DFT results

ordered Ba0.5Ca0.5RuO3 [Fm-3m] | DFT-PBE (remark: doubtful: the cell and its end members may not have kept one structure) | formation energy referenced to the Pm-3m phases of BaRuO3 and CaRuO3: 13.47 meV atom⁻¹